{"compound": "Mo(110), with half a layer of O in threefold hollows (2×1)", "system": "F atom (bonded to Mo, and to Mo of the surface) of intact adsorbed MoF6, coverage 0.89 per nm²", "method": "RPBE ΔSCF on r²SCAN+rVV10 geometries", "remark": "its lab check passed, but had no case like this; partly dissociated, with a bond stretched by over 18%; at best metastable, as a reacted form is lower; a bond of the surface opens", "F 1s XPS peak position on a Fermi-referenced binding-energy scale calibrated with one measured line [eV]": 684.54}
{"compound": "KRh2P2", "space_group": "I4/mmm, #139", "system": "r2SCAN structure", "method": "HSE06 + Boltzmann transport with a constant mean free path", "remark": "the same calculation in r2SCAN missed its lab check; a component's sign depends on the scattering that is assumed; so anisotropic that a polycrystal's value can lie far from the mean", "ordinary Hall coefficient R_0 at 295 K in a weak field parallel to a (negative for electron-like carriers) [×10⁻¹⁰ m³/C]": -5.15, "low-field ordinary Hall coefficient R_H at 295 K for B ∥ c [×10⁻¹⁰ m³/C]": -7.90, "orientationally averaged weak-field ordinary Hall coefficient at 295 K [×10⁻¹⁰ m³/C]": -6.07}
{"compound": "bare Ru(0001) slab", "system": "reaction [C2H2N3]H* + Hf(NMe2)4 → [C2H2N3]Hf(NMe2)3* + HNMe2 (Hf(NMe2)4 = tetrakis(dimethylamido)hafnium) at a full inhibitor layer of 1,2,4-triazole (bound by triazole → C2H3N3*; 3.8 per nm²), 1.57 nm² cell, gas at 10 Pa", "method": "transition-state theory on r²SCAN+rVV10", "remark": "not checked against measurements; with estimated vibrations", "log10 of the first-order pre-exponential factor for reaction of the adsorbed species in s⁻¹ at 250 °C": 8.6, "log10 of the first-order rate constant for reaction of the adsorbed species, in s⁻¹, at 250 °C": 1.3}
{"compound": "amorphous indium gallium zinc oxide with an atomic ratio of In:Ga:Zn = 2:3:1", "system": "Ga atom (bonded to 4 O; 3.35 Å from the defect) at interstitial H (charge -1; as a hydroxyl; nearest metals Zn at 2.5 Å, Ga at 2.5 Å, Ga at 2.6 Å, Ga at 2.8 Å and Ga at 3.2 Å)", "method": "LAK on r²SCAN geometries", "remark": "such values missed their lab check; a learned potential made the glass; metals trap two of the electrons, and in HSE06 such forms are almost never as stable as charge +1", "C_Q (e²qQ/h) of ⁷¹Ga [MHz]": 15.2}
{"compound": "amorphous InGaZnO4", "system": "Zn atom (with a share of the trapped electrons; neighbours O at 1.96, 2.03 and 2.05 Å; nearest metal In at 2.67 Å; 1.94 Å from the defect) at an O vacancy holding one H (charge -1; as H on metal; the missing O was bonded to 1 In, 1 Ga and 1 Zn; nearest metals In at 1.8 Å, Zn at 1.9 Å, Ga at 2.1 Å, In at 2.7 Å and In at 3.5 Å)", "method": "DFT (r2SCAN)", "remark": "such values missed their lab check; a learned potential made the glass; it may ionize in a larger cell; metals trap two of the electrons, and in HSE06 such forms are almost never as stable as charge +1", "⁶⁷Zn NMR quadrupolar coupling parameter C_Q [MHz]": 31.0, "η (EFG)": 0.18}
{"compound": "[MoO2F4]³⁻ dissolved in water", "system": "distorted octahedral, doublet", "method": "ωB97M-V/SMD//B3LYP-D4 with no outer waters", "E(HOMO) [eV]": -6.597, "E_LUMO (possibly a diffuse state) [eV]": 1.148, "implicit solvation energy [kJ mol⁻¹]": -1918.1, "dipole moment in the center-of-mass frame [D]": 0.53}
{"compound": "amorphous In-Ga-Zn oxide (In:Ga:Zn = 1:3:6)", "system": "O atom (bonded to 2 Ga and 2 Zn at 1.88 to 2.19 Å), defect-free, quenched sample 3", "method": "DFT (r2SCAN)", "remark": "such values missed their lab check; a learned potential made the glass", "electric quadrupole coupling constant C_Q of the O-17 nucleus [MHz]": 1.87, "η (EFG)": 0.55}
{"compound": "amorphous SiO2 with 4.1 OH per 100 Å² of surface", "system": "reaction O-H* + Mo(cht)(CO)3 → O-Mo(CO)3(cht·H)* (Mo(cht)(CO)3 = tricarbonyl(cycloheptatriene)molybdenum) at a full inhibitor layer of acetic acid (bound by AcOH + OH* → C2H3O2* + H2O; 3.4 per nm²), less one molecule per cell,, 1.45 nm² cell", "method": "r²SCAN+rVV10", "remark": "one patch of a glass that a learned potential made; the slab has a lower form", "q_B(reacting O, TS) from Bader charge analysis [e]": -1.46, "q_B(reacting H, TS) from Bader charge analysis [e]": 0.44, "q_B(reacting Mo, TS) from Bader charge analysis [e]": 1.49, "q_B(reacting C, TS) from Bader charge analysis [e]": -0.14}
{"compound": "gas-phase reaction Sn(NH2)2(NMe2)2 → Sn(NH2)(NMe2)2 + NH2", "method": "ωB97M(2)//PBE0-D3(BJ)", "remark": "not checked against measurements", "ΔH_diss(298 K) of the bond [kJ mol⁻¹]": 304.1}
{"compound": "bimolecular oxidative-addition reaction between RhCl(CO)2(g) and N2H4(g) producing Rh(NH2)2Cl(CO)2(g)", "method": "ωB97X-D3(BJ)", "remark": "spin-contaminated", "ΔS‡ (298 K, 1 bar, singlet path, vs. separated reactants) [J/(mol K)]": -174.8, "vibrational zero-point component of Δ‡H on the singlet PES referenced to the separated reactants [kJ mol⁻¹]": -3.8}
{"compound": "regular Si-Si bond with added 2 H near the interface of SiO2 on Si(001)", "system": "0.2 Å into the amorphous SiO2 from interface 2", "method": "hybrid DFT (HSE06)", "remark": "one site in one model; not checked against measurements", "energy released on binding 2 free H atoms at constant charge 0 [eV]": 4.03, "binding energy (positive if bound) relative to 2 free H atoms (Fermi level at the VBM of Si) [eV]": 4.03, "binding energy (positive if bound) relative to 2 free H atoms (Fermi level at mid-gap of Si) [eV]": 4.03, "binding energy (positive if bound) relative to 2 free H atoms (Fermi level at the CBM of Si) [eV]": 4.03}
{"compound": "interstitial hydrogen in amorphous indium gallium zinc oxide (In:Ga:Zn = 5:1:3)", "system": "168-atom sample no. 5, Fermi level at the conduction band minimum, against ½H2", "method": "DD-PBE0", "remark": "a learned potential made the glass; the activation energy is too high, to judge by measurements", "formation energy of the most stable site plus percolation barrier for migration, charge +1 [eV]": 0.34}